First-principles data

Formula  Space group  System  Method  Work function [eV]
orthorhombic TiAsTe  Immm  (010) slab  r2SCAN meta-GGA  4.96
tetragonal SmNi2Ge2  I4/mmm  (105) slab, no spin  r2SCAN meta-GGA  3.81
L12 TaRh3  -  (221) slab  r2SCAN meta-GGA  4.53
La2Cu2Sn  Cmmm  (041) surface  r2SCAN meta-GGA  2.82
tetragonal Fe8Si  I4/mmm  (211) slab  r2SCAN meta-GGA  4.00
orthorhombic Ti4CuN2  Cmcm  (023) slab  r2SCAN meta-GGA  3.68
3R-CaSi2  R-3m  (20-25) surface  r²SCAN+rVV10  3.85
monoclinic Pd3AgBi  P21/m  (011) slab  r²SCAN+rVV10  4.33